First-principles data

Pd2PtPb (P4/mmm) was studied in DFT-r2SCAN, where its NN Pd–Pd separation equals 2.88 Å and its closest Pt–Pb contact distance equals 2.88 Å. Within r2SCAN+rVV10, K2PI5 (I4mm) is found to have a closest P–I contact distance of 2.45 Å and a closest K–I contact distance of 3.80 Å. Within r2SCAN+rVV10, Na2ZrGeTe4 (P2/m) is found to have a closest Zr–Te contact distance of 2.90 Å, a closest Ge–Te contact distance of 2.94 Å and a closest Na–Te contact distance of 3.17 Å. Within DFT-r2SCAN, La8NiRh5 (I-4) is found to have a closest La–Rh contact distance of 2.82 Å and a closest La–Ni contact distance of 2.84 Å. CaRh2Ge2 (I4/mmm) was studied in DFT-r2SCAN, where its closest Rh–Ge contact distance equals 2.44 Å and its closest Ca–Ge contact distance equals 3.21 Å. Ni9Si2Sb (P4/mmm) was studied in DFT-r2SCAN, where its NN Ni–Ni separation equals 2.44 Å, its closest Ni–Si contact distance equals 2.44 Å and its closest Ni–Sb contact distance equals 2.51 Å. Within r2SCAN+rVV10, K2PuAl2Sb4 (C2/m) is found to have a closest Al–Sb contact distance of 2.66 Å, a closest Pu–Sb contact distance of 3.08 Å and a closest K–Sb contact distance of 3.61 Å. Within DFT-r2SCAN, LiBiCuO3 (P-1) is found to have a closest Cu–O contact distance of 1.92 Å, a closest Li–O contact distance of 1.94 Å and a closest Bi–O contact distance of 2.10 Å. Au4InBi2Sb (I4/mmm) was studied in r2SCAN+rVV10, where its closest Au–In contact distance equals 2.82 Å, its closest Au–Bi contact distance equals 2.87 Å and its closest Au–Sb contact distance equals 2.88 Å. Within DFT-r2SCAN, SrCaAuSn (F-43m) is found to have a closest Ca–Au contact distance of 3.32 Å and a closest Sr–Sn contact distance of 3.32 Å. BaGd2Se4 (Pnma) was studied in r2SCAN+rVV10, where its closest Gd–Se contact distance equals 2.85 Å and its closest Ba–Se contact distance equals 3.32 Å. Within DFT-r2SCAN, In9Ga2Sn (P4/mmm) is found to have a closest In–Ga contact distance of 3.20 Å, a NN In–In separation of 3.20 Å and a closest In–Sn contact distance of 3.20 Å. Within DFT-r2SCAN, PuRu2SiC (Cmcm) is found to have a closest Ru–C contact distance of 1.88 Å, a closest Ru–Si contact distance of 2.46 Å and a closest Pu–C contact distance of 2.68 Å. La2CoRhN (P4/mmm) was studied in DFT-r2SCAN, where its closest Co–N contact distance equals 1.83 Å, its closest La–N contact distance equals 2.58 Å and its closest La–Rh contact distance equals 3.16 Å. Within r2SCAN+U+rVV10, Cs3Mn2Br8 (R-3m) is found to have a closest Mn–Br contact distance of 2.45 Å and a closest Cs–Br contact distance of 3.50 Å. Within DFT-r2SCAN, PdPt2Au8 (C2/m) is found to have a closest Pt–Au contact distance of 2.83 Å, a NN Au–Au separation of 2.85 Å and a closest Pd–Au contact distance of 2.86 Å.